Compound	Space group	Method	Crystal density [g/cc]	E_hull (compound itself excluded from the hull) [meV atom⁻¹]	Cohesive energy [eV/atom]	Electronic DOS g(E_F) [per eV per atom]
Ti6GaC	R-3	DFT (r2SCAN)	4.93	94	5.20	0.65